| formula | symmetry | case | functional | theoretical band gap [eV] |
|---|---|---|---|---|
| Co4Al3Sn | P4/mmm, no. 123 | lattice parameters set to Co4Al3Ge values | DFT-PBEsol | 0.0 |
| Mg3ZnO4 | Cmmm | +1% biaxial strain in the (001) plane | evGW@r²SCAN | 6.7 |